Calculations on the reaction C4H12NSi* + NH3 → C4H14N2Si + H* at a full inhibitor layer of bis(dimethylamino)dimethylsilane (bound by SiMe2(NMe2)2 → SiC4H12N* + C2H6N*; 1.3 per nm²) on bare TaN(100) (cubic, distorted) (slab cell with a surface area of 1.54 nm²) with optB88-vdW//r²SCAN+rVV10 (remark: r2SCAN+rVV10 missed its lab check on layers' densities and losses; from a constrained structure, not a true saddle; its electronic state is in doubt; the ideal slab's distortion is peculiar to this cell) yield an apparent barrier (transition state vs. separated reactants) of 1.77 eV.
With rev-vdW-DF2//r²SCAN+rVV10, we obtain for the reaction RuCpEt(CO)2 → Ru(C5H5)Et(CO)* + CO* (RuCpEt(CO)2 = dicarbonyl(cyclopentadienyl)(ethyl)ruthenium) at a full inhibitor layer of aniline (bound by aniline → C6H6N* + ½ H2; 5.4 per nm²) on clean (111) surface of copper (slab cell with a surface area of 1.48 nm²) (remark: not checked against measurements; a structure isn't fully relaxed; a surface atom is drawn up, over an unknown barrier; from a constrained structure, not a true saddle; its electronic state is in doubt) an apparent barrier (transition state vs. separated reactants) of 2.48 eV, an activation barrier relative to the adsorbed state of 2.91 eV and a shift of the transition-state energy by the inhibitor, inhibited less uninhibited surface, each at its best site of 2.65 eV.
Calculations on the reaction MoCl5 → MoCl4* + Cl* at a full inhibitor layer of benzenethiol (bound by PhSH → C6H5S* + ½ H2; 2.8 per nm²) on bare TiN(100) surface (slab cell with a surface area of 1.78 nm²) with rev-vdW-DF2//r²SCAN+rVV10 (remark: not checked against measurements; a lower path may exist; the inhibitors move aside, over an unknown barrier; the top may be a constrained point on the way into the layer) yield an apparent barrier (transition state vs. separated reactants) of -0.53 eV and a shift of the transition-state energy by the inhibitor, inhibited less uninhibited surface, each at its best site of 4.30 eV.
With r²SCAN+rVV10, we obtain for the reaction Ru(tmm)(CO)3 → C7H5O3Ru* + H* (by C-H scission, and then H2O leaves to the gas; Ru(tmm)(CO)3 = tricarbonyl(trimethylenemethane)ruthenium) at a full inhibitor layer of butylphosphonic acid (bound by BuPO3H2 → PC4H10O3* + H*; 2.8 per nm²) on wz-CoO(0001) with 5.7 bridging OH nm⁻², as a model of the native oxide on cobalt (slab cell with a surface area of 1.40 nm²) (remark: not checked against measurements; from a constrained structure, not a true saddle; the highest top is that of the by-product's leaving) an apparent barrier (transition state vs. separated reactants) of 2.69 eV, an activation barrier relative to the adsorbed state of 3.31 eV and an energy of an earlier top, at which the bonds change (relative to the separated reactants) of 1.95 eV.